DFT results

According to PBE0-D3(BJ)//ωB97X-D3(BJ), the product complex of the gas-phase protolysis Mo(CH2CHCH2)Cp(CO)2 + HBr → MoCpBr(CO)2 + CH3CHCH2 (singlet) (remark: not checked against measurements) has an enthalpy at 298 K relative to the separated reactants of -82.7 kJ/mol. At the HSE06-D3(BJ)//r2SCAN+rVV10 level, the etch step *HfBr3 + HBr(g) → *HfBr3-Br + H (on 1 O), where Br is shared with Hf and Hf (HBr splitting its H-Br bond; once the site has reacted with 3 HBr) on amorphous HfO$_{2}$ with an unpassivated surface (1.19 nm² cell) (remark: not checked against measurements; one patch of a glass that a learned potential made) shows an adsorption energy before reaction (negative if bound) of -0.35 eV. According to ωB97M-V/C-PCM//B3LYP-D4, the aqueous cleavage of the Si-O bond of SiH2(SiH3)-OH (a cluster model of silicon) by water (helped by H3PO4) (3 further explicit waters, etchant at 1 mol/L, associative path) (remark: this method missed its lab check; the change with temperature is unreliable) has a log10 of the Eyring rate per bond in s⁻¹ (80 °C, 1 mol/L of etchant) of 0.9 and a log10 of the Eyring rate per bond in s⁻¹ (160 °C, 1 mol/L of etchant) of 1.5. According to r2SCAN ΔSCF on HSE06 geometries, a Zn atom (bonded to 3 O at 2.00 to 2.05 Å and 1 Zn at 2.78 Å; 1.7 Å from the defect's centre; 1.4 Å into the amorphous InGaZn4O7 from the interface) at an O vacancy (charge 0; 2.2 Å into the amorphous InGaZn4O7 from the interface) in a stack of amorphous Al$_{2}$O$_{3}$ film on amorphous InGaZn$_{4}$O$_{7}$ (remark: atoms' shifts narrowly missed their lab check; one small model of the interface) has a core-level Zn 2p binding-energy shift (relative to the same atom without the defect) of 0.17 eV.